DFT results

## zirconium triselenide (#11)
optB88-vdW results
mean density of states in a window of roughly ±0.2 eV centred on E_F: 0.085 states/eV per atom